Simulation summary

## Zr2HfO6 in P-31m
DFT-LDA results
hole effective mass m_h* harmonically averaged over directions: 1.048 m_0

## Cu2B2STe3 in C2
DFT-LDA results
hole effective mass m_h* harmonically averaged over directions: 0.222 m_0

## Sr3GeO in Imma
r2SCAN+D3(BJ) results
hole effective mass m_h* harmonically averaged over directions: 0.126 m_0

## Sc3RbK2S6 in Cm
r2SCAN meta-GGA results
hole effective mass m_h* harmonically averaged over directions: 0.617 m_0

## Cu3NaS2 in P-3m1
DFT (PBEsol) results
hole effective mass m_h* harmonically averaged over directions: 0.589 m_0
Voigt–Reuss–Hill shear modulus: 12.43 GPa
isotropic Young's modulus in the Voigt–Reuss–Hill (VRH) scheme: 32.06 GPa
elastic stiffness constant C11: 53.95 GPa
elastic stiffness constant C12: 26.30 GPa

## FeRbTe2 in C2/c
GAM results
hole effective mass m_h* harmonically averaged over directions: 0.843 m_0
largest local spin magnetic moment μ_spin: 3.264 μ_B

## Zn3Cd3S2Se4 in Cm
PBEsol+U results
hole effective mass m_h* harmonically averaged over directions: 0.277 m_0

## Zn3Sb6SeS2 in Cm
r2SCAN+D3(BJ) results
hole effective mass m_h* harmonically averaged over directions: 0.224 m_0
largest normal-mode wavenumber at the simulation cell's Brillouin-zone center: 330.4 1/cm
energy relative to the composition-weighted average of ZnSb2Se and ZnSb2S in their R3m forms: -1.227 meV atom⁻¹

## Pb4SeS2Te in C2/m
r2SCAN meta-GGA results
remark: doubtful
hole effective mass m_h* harmonically averaged over directions: 0.143 m_0

## Al2In6Sb5As3 in Cm
r2SCAN meta-GGA results
remark: doubtful: the gap is so narrow that the bands may be inverted
hole effective mass m_h* harmonically averaged over directions: 0.071 m_0

## BaSiS3 in C2/m
GLLB-SC results
hole effective mass m_h* harmonically averaged over directions: 1.699 m_0

## AlInZnSe3S in P1
DFT (PBEsol) results
hole effective mass m_h* harmonically averaged over directions: 0.345 m_0
Voigt–Reuss–Hill shear modulus: 21.74 GPa
isotropic Young's modulus in the Voigt–Reuss–Hill (VRH) scheme: 54.88 GPa
largest normal-mode wavenumber at the simulation cell's Brillouin-zone center: 411.8 1/cm
energy relative to the composition-weighted average of ZnInAlS4 and ZnInAlSe4 in their I-4 forms: 2.698 meV atom⁻¹
Hill-averaged Poisson ratio: 0.262

## AgYTe2 in P-3m1
EV93 results
hole effective mass m_h* harmonically averaged over directions: 0.259 m_0

## AlAsO4 in Cmcm
DFT-LDA results
remark: doubtful
hole effective mass m_h* harmonically averaged over directions: 2.724 m_0

## HgCd2SeTe2 in Imm2
revTPSS results
remark: doubtful: the gap is so narrow that the bands may be inverted
hole effective mass m_h* harmonically averaged over directions: 0.078 m_0

## PbSr3Te4 in P4/mmm
DFT (PBEsol) results
hole effective mass m_h* harmonically averaged over directions: 0.207 m_0
Voigt–Reuss–Hill shear modulus: 21.73 GPa
isotropic Young's modulus in the Voigt–Reuss–Hill (VRH) scheme: 54.67 GPa
elastic stiffness constant C11: 66.83 GPa
elastic stiffness constant C12: 37.13 GPa

## GeBiTe3 in P-31m
r2SCAN+D3(BJ) results
hole effective mass m_h* harmonically averaged over directions: 0.391 m_0

## AgBa2O2F in R-3m
DFT (PBEsol) results
remark: doubtful
hole effective mass m_h* harmonically averaged over directions: 2.816 m_0

## HfAl2PbSe6 in R-3
r2SCAN meta-GGA results
remark: doubtful
hole effective mass m_h* harmonically averaged over directions: 0.380 m_0

## AgRb4CsO2Te in P4/mmm
r2SCAN meta-GGA results
remark: doubtful
hole effective mass m_h* harmonically averaged over directions: 2.260 m_0

## ordered GaTe0.5Se0.5 in R3m
PBEsol+D3 results
remark: doubtful: the gap is so narrow that the bands may be inverted
hole effective mass m_h* harmonically averaged over directions: 0.101 m_0

## SiCO4 in P1
DFT-LDA results
remark: doubtful
hole effective mass m_h* harmonically averaged over directions: 3.935 m_0

## Bi2MgO6 in P-31m
r2SCAN meta-GGA results
remark: doubtful
hole effective mass m_h* harmonically averaged over directions: 4.056 m_0

## Sr2BaO3 in Immm
DFT (PBEsol) results
hole effective mass m_h* harmonically averaged over directions: 2.137 m_0